DFT results

GaAl2As3 (gallium aluminum arsenide) in Cc
functional: r²SCAN
remark: signs depend on the cell's orientation
second-order nonlinear coefficient d33: -51.8 pm/V
second-order nonlinear coefficient d11: 35.3 pm/V
second-order nonlinear coefficient d12: -35.3 pm/V
second-order nonlinear coefficient d32: 25.0 pm/V
second-order nonlinear coefficient d31: 24.9 pm/V
second-order nonlinear coefficient d13: 0.01 pm/V

InYTeS in R3m
functional: r²SCAN
remark: signs depend on the cell's orientation
second-order nonlinear coefficient d33: 39.9 pm/V
second-order nonlinear coefficient d22: 24.9 pm/V
second-order nonlinear coefficient d31: -12.4 pm/V

ordered Sr3.5Ca0.5PtO6 in R32
functional: r²SCAN
remark: signs depend on the cell's orientation
second-order nonlinear coefficient d11: 0.46 pm/V

Ag2GaSbSe4 in I-4
functional: r²SCAN
remark: signs depend on the cell's orientation
second-order nonlinear coefficient d14: -46.3 pm/V
second-order nonlinear coefficient d31: 34.0 pm/V

Dy3GaO6 (dysprosium gallium oxide) in Cmc21
functional: r²SCAN
remark: signs depend on the cell's orientation
second-order nonlinear coefficient d33: -1.77 pm/V
second-order nonlinear coefficient d31: 1.07 pm/V
second-order nonlinear coefficient d32: 0.82 pm/V

SrBiO3 in R3
functional: r²SCAN
remark: signs depend on the cell's orientation
second-order nonlinear coefficient d22: 18.2 pm/V
second-order nonlinear coefficient d33: -5.16 pm/V
second-order nonlinear coefficient d31: -1.32 pm/V
second-order nonlinear coefficient d11: -1.31 pm/V

PbB5O7F3 in Cmc21
functional: r²SCAN
remark: signs depend on the cell's orientation
second-order nonlinear coefficient d31: -1.99 pm/V
second-order nonlinear coefficient d33: 1.30 pm/V
second-order nonlinear coefficient d32: 0.78 pm/V

orthorhombic BeSiN2 in Pna21
functional: r²SCAN
remark: signs depend on the cell's orientation
second-order nonlinear coefficient d31: -1.09 pm/V
second-order nonlinear coefficient d32: -1.02 pm/V
second-order nonlinear coefficient d33: -0.44 pm/V

Cs2S2O6 in P63mc
functional: r²SCAN
remark: signs depend on the cell's orientation
second-order nonlinear coefficient d31: 0.20 pm/V
second-order nonlinear coefficient d33: 0.02 pm/V

La2WO6 (lanthanum tungsten oxide) in P212121
functional: r²SCAN
remark: signs depend on the cell's orientation
second-order nonlinear coefficient d14: 0.08 pm/V

NbCu3Te2S2 in Cmm2
functional: r²SCAN
remark: signs depend on the cell's orientation
second-order nonlinear coefficient d31: 28.6 pm/V
second-order nonlinear coefficient d33: -24.1 pm/V
second-order nonlinear coefficient d32: -6.93 pm/V

KBrO3 in R3m
functional: r²SCAN
remark: signs depend on the cell's orientation
second-order nonlinear coefficient d33: 3.12 pm/V
second-order nonlinear coefficient d31: 2.16 pm/V
second-order nonlinear coefficient d22: -0.89 pm/V